First-principles data

[RPBE] F at the coincidence interface of Mo(110) with N-terminated TiN(111), one solute atom per 0.98 nm², matched at 14:13 surface cells, rotated by 0.8°, TiN strained by 0.2% and -2.7% (remark: the same calculation in r2SCAN missed its lab check; an idealized interface, with no sites tried inside the TiN; the fracture surfaces are metastable): change in Griffith work of interfacial separation per solute atom (Rice-Wang, negative if embrittling), solute on the TiN fracture surface = -2.97 eV
[RPBE] H at the Σ3 (112)[1-10] symmetric tilt grain boundary in fcc Rh, one solute atom per 0.71 nm² (remark: only its sign in r2SCAN was checked against measurements): ΔW_sep per solute atom (Rice-Wang), solute at the most stable site of either fracture surface, negative for embrittlement = -0.57 eV
[RPBE] Si-doped (11-22)[1-100] symmetric tilt GB in hcp Ru, solute coverage of one atom per 0.95 nm² (remark: only its sign in r2SCAN was checked against measurements): ΔW_sep per solute atom (Rice-Wang), solute at the most stable site of either fracture surface, negative for embrittlement = -1.17 eV
[RPBE] O at the Σ7 (321)/[-111] symmetric tilt GB in bcc Mo, solute coverage of one atom per 0.93 nm² (remark: only its sign in r2SCAN was checked against measurements): Δ(2γ_int) per solute atom in the Rice-Wang model, solute in the as-cleaved position (negative = embrittling) = -1.59 eV
[r2SCAN meta-GGA] solute O atom at the [1-10] symmetric tilt CSL boundary Σ27(115) in fcc Cu, solute coverage of one atom per 1.00 nm² (remark: only its sign was checked against measurements): Δ(2γ_int) per solute atom in the Rice-Wang model, solute in the as-cleaved position (negative = embrittling) = -1.22 eV, change in work of separation per unit area (solute left in its as-cleaved position) = -0.20 J m⁻²
[RPBE] Ru segregant at the N-terminated Cu(111)/WC-type TaN(0001) coincidence interface, area per solute 0.66 nm², supercell with 4:3 surface cells, rotation angle 30°, in-plane strains in TaN of -0.6% and -0.6% (remark: the same calculation in r2SCAN missed its lab check; an idealized interface, with no sites tried inside the TaN; the fracture surfaces are metastable): effect of solute on work of separation, per solute atom, Rice-Wang (positive = cohesion-enhancing, negative = embrittling), Cu-side fracture surface carrying the solute = 0.40 eV
[RPBE] interstitial N at the coincidence interface of Si-terminated CoSi2(111) with N-terminated WC-type TaN(0001), area per solute 0.86 nm², supercell with 7:12 surface cells, rotation angle 10.9°, in-plane strains in TaN of -2.2% and -2.2% (remark: the same calculation in r2SCAN missed its lab check; an idealized interface, with no sites tried inside the TaN; a lower structure may exist; the clean interface may be only metastable; the conductor would break within itself first; the fracture surfaces are metastable): change in Griffith work of interfacial separation per solute atom (Rice-Wang, negative if embrittling), solute on the CoSi2 fracture surface = 1.05 eV
[DFT (PBEsol)] zinc at the coincidence interface joining Ru(0001) to bcc Ta(110), 1 solute per 0.76 nm², 6:5 surface unit cell match, twist angle 19.5°, Ta strain 0.2% and -1.8% (remark: the same calculation in r2SCAN missed its lab check; an idealized interface, with no sites tried inside the Ta; the conductor would break within itself first): effect of solute on work of separation, per solute atom, Rice-Wang (positive = cohesion-enhancing, negative = embrittling), Ru-side fracture surface carrying the solute = -0.94 eV
[r2SCAN meta-GGA] magnesium impurity at the CSL Σ5 (310)[001] symmetric tilt boundary in fcc aluminum, solute coverage of one atom per 1.01 nm² (remark: only its sign was checked against measurements): Δ(2γ_int) per solute atom in the Rice-Wang model, solute in the as-cleaved position (negative = embrittling) = 0.23 eV, change in work of separation per unit area (solute left in its as-cleaved position) = 0.04 J m⁻²
[r2SCAN meta-GGA] interstitial N at the metastable form of the coincidence interface of NiAl(110) with N-terminated wurtzite AlN(000-1), area per solute 0.93 nm², supercell with 8:11 surface cells, rotation angle 12.4°, in-plane strains in AlN of 3.7% and -2.7% (remark: this method missed its lab check; an idealized interface, with no sites tried inside the AlN; the clean interface may be only metastable; the conductor would break within itself first; the fracture surfaces are metastable): change in Griffith work of interfacial separation per solute atom (Rice-Wang, negative if embrittling), solute on the NiAl fracture surface = -0.49 eV, ΔW_sep (solute on the NiAl fracture surface) = -0.08 J m⁻²
[RPBE] Ru substituting for Ti at the (011) twin boundary in C54 TiSi2, one solute atom per 1.13 nm², with a the shortest axis and c the longest (remark: not checked against measurements): ΔW_sep per solute atom (Rice-Wang), solute at the most stable site of either fracture surface, negative for embrittlement = -0.78 eV
[RPBE] boron interstitial at the coincident-site interface joining RuAl(110) to the Ta-terminated WC-type TaN(0001) face, area per solute 1.51 nm², supercell with 6:10 surface cells, rotation angle 24.7°, in-plane strains in TaN of 1.6% and -0.5% (remark: the same calculation in r2SCAN missed its lab check; an idealized interface, with no sites tried inside the TaN; the conductor would break within itself first): change in Griffith work of interfacial separation per solute atom (Rice-Wang, negative if embrittling), solute on the TaN fracture surface = -0.16 eV
[DFT (PBEsol)] Cl substituting for Si at the Σ5 (310)[001] symmetric tilt grain boundary in fluorite NiSi2, one solute atom per 0.92 nm² (remark: not checked against measurements; the fracture surfaces are metastable; the cut leaves faces that lie above the crystal's plain ones): ΔW_sep per solute atom (Rice-Wang), solute at the most stable site of either fracture surface, negative for embrittlement = -2.41 eV
[DFT (PBEsol)] interstitial O at the metastable form of the Σ5 (310)[001] symmetric tilt grain boundary in θ-CuAl2, one solute atom per 0.91 nm² (remark: not checked against measurements; a lower structure may exist): ΔW_sep per solute atom (Rice-Wang), solute at the most stable site of either fracture surface, negative for embrittlement = -0.09 eV
[RPBE] interfacial Zn at coincident Ru(0001)/3C-SiC(111) (Si-terminated), area per solute 0.76 nm², supercell with 4:3 surface cells, rotation angle 30°, in-plane strains in SiC of 1.4% and 1.4% (remark: the same calculation in r2SCAN missed its lab check; an idealized interface, with no sites tried inside the SiC): effect of solute on work of separation, per solute atom, Rice-Wang (positive = cohesion-enhancing, negative = embrittling), Ru-side fracture surface carrying the solute = -0.59 eV
[DFT (PBEsol)] Cl on the Al sublattice at the Σ7 (321)[-111] symmetric tilt GB of CsCl-ordered RuAl, solute coverage of one atom per 1.00 nm² (remark: not checked against measurements): Δ(2γ_int) per solute atom in the Rice-Wang model, solute in the as-cleaved position (negative = embrittling) = -2.87 eV
[DFT (PBEsol)] Ti substituting for Si at the (211) twin boundary in C11b WSi2, one solute atom per 0.85 nm² (remark: not checked against measurements): Δ(2γ_int) per solute atom in the Rice-Wang model, solute in the as-cleaved position (negative = embrittling) = 1.31 eV
[DFT (PBEsol)] interstitial N at the metastable form of the coincidence interface of Si-terminated NiSi2(111) with N-terminated TiN(111), area per solute 0.88 nm², supercell with 7:12 surface cells, rotation angle 10.9°, in-plane strains in TiN of -2.8% and -2.8% (remark: the same calculation in r2SCAN missed its lab check; an idealized interface, with no sites tried inside the TiN; the clean interface may be only metastable; the conductor would break within itself first; the fracture surfaces are metastable): change in Griffith work of interfacial separation per solute atom (Rice-Wang, negative if embrittling), solute on the TiN fracture surface = 0.09 eV
[DFT (PBEsol)] O at the coincidence boundary between Ru (0001) and WC-prototype TaN (0001) terminated by Ta, area per solute 1.01 nm², supercell with 16:13 surface cells, rotation angle 13.9°, in-plane strains in TaN of 2.2% and 2.2% (remark: the same calculation in r2SCAN missed its lab check; an idealized interface, with no sites tried inside the TaN; the conductor would break within itself first): effect of solute on work of separation, per solute atom, Rice-Wang (positive = cohesion-enhancing, negative = embrittling), Ru-side fracture surface carrying the solute = -0.67 eV
[r2SCAN meta-GGA] Rh-site Ta at the [1-10] symmetric tilt Σ3 (112) grain boundary in CsCl-type RhAl, solute coverage of one atom per 0.87 nm² (remark: not checked against measurements): ΔW_sep per solute atom (Rice-Wang), solute at the most stable site of either fracture surface, negative for embrittlement = 0.14 eV, solute-induced change in work of separation, with the solute at its most stable site on either fracture surface = 0.03 J m⁻², E(solute at its most stable site on either fracture surface) − E(solute substituted in bulk RhAl) = -1.05 eV
[RPBE] interfacial S in the Ir(111)/Ti-TiN(111) coincidence interface (Ti-terminated TiN), area per solute 1.02 nm², supercell with 16:13 surface cells, rotation angle 13.9°, in-plane strains in TiN of 0.8% and 0.8% (remark: the same calculation in r2SCAN missed its lab check; an idealized interface, with no sites tried inside the TiN; the conductor would break within itself first): change in Griffith work of interfacial separation per solute atom (Rice-Wang, negative if embrittling), solute on the TiN fracture surface = -5.01 eV
[r2SCAN meta-GGA] Mn at the coincidence interface of Rh(111) with Si-terminated 3C-SiC(111), one solute atom per 0.75 nm², matched at 4:3 surface cells, rotated by 30°, SiC strained by 0.7% and 0.7% (remark: this method missed its lab check; an idealized interface, with no sites tried inside the SiC; the conductor would break within itself first; includes a transfer of charge that parted faces wouldn't have): change in Griffith work of interfacial separation per solute atom (Rice-Wang, negative if embrittling), solute on the SiC fracture surface = 0.92 eV, ΔW_sep (solute on the SiC fracture surface) = 0.20 J m⁻²
[r2SCAN meta-GGA] N at the coincidence interface of Mo(110) with N-terminated wurtzite AlN(000-1), one solute atom per 0.84 nm², matched at 6:5 surface cells, rotated by 19.5°, AlN strained by 1.4% and -0.6% (remark: this method missed its lab check; an idealized interface, with no sites tried inside the AlN): effect of solute on work of separation, per solute atom, Rice-Wang (positive = cohesion-enhancing, negative = embrittling), Mo-side fracture surface carrying the solute = -0.86 eV, segregation-induced change in ideal work of fracture per unit area, solute ending up on the Mo fracture surface = -0.16 J m⁻²
[r2SCAN meta-GGA] H interstitial solute at the Sigma 5 (310) symmetric tilt grain boundary with tilt axis [001] in CsCl-type IrAl, solute coverage of one atom per 0.85 nm² (remark: not checked against measurements): Δ(2γ_int) per solute atom in the Rice-Wang model, solute in the as-cleaved position (negative = embrittling) = -0.80 eV, change in work of separation per unit area (solute left in its as-cleaved position) = -0.15 J m⁻², ΔE_FS, interstitial solute from bulk IrAl to the cleaved surface, solute not relocated after cleavage (negative if bound) = -2.42 eV